Computed values

BIn2N4Sc [Pm] by BLYP -> harmonic average of the effective mass of holes over crystal directions 0.818 m₀
Ta2O5 [Pmmn], +3% biaxial strain in the (100) plane by PW91 -> harmonic average of the effective mass of holes over crystal directions 2.413 m₀
Al2Ga3InN6 [P-4m2] by revPBE+D3 (remark: doubtful) -> harmonic average of the effective mass of holes over crystal directions 0.510 m₀
GeO6Si2 [C222], +2.4% isotropic strain within the (100) plane by r2SCAN (remark: doubtful) -> harmonic average of the effective mass of holes over crystal directions 2.659 m₀
O6Pb2TiZr [I4/m] by mBJ -> harmonic average of the effective mass of holes over crystal directions 0.740 m₀
S5Se3Zn8 [P3m1], [1-100] axis strained uniaxially by -2% by r2SCAN -> harmonic average of the effective mass of holes over crystal directions 0.451 m₀, E_strained − E_unstrained 2.503 meV atom⁻¹, uniaxial stress σ (positive in tension) -1.856 GPa
AlCu3In2O6 [C2/m], [100] axis strained uniaxially by -1% by optB88-vdW (remark: doubtful) -> harmonic average of the effective mass of holes over crystal directions 4.259 m₀
AgCl6Nb, two-dimensional structure by PBEsol -> harmonic average of the effective mass of holes over crystal directions 1.507 m₀
Al2AsSb [C222] by PW91 -> harmonic average of the effective mass of holes over crystal directions 0.210 m₀
Ba2LaO6Ta [C2/m], +1% isotropic strain within the (001) plane by RPBE -> harmonic average of the effective mass of holes over crystal directions 1.792 m₀
cubic F3MgRb by PBE (remark: doubtful) -> harmonic average of the effective mass of holes over crystal directions 2.644 m₀
Al3As2Ga3Sb4 [Cm] by PBEsol -> harmonic average of the effective mass of holes over crystal directions 0.137 m₀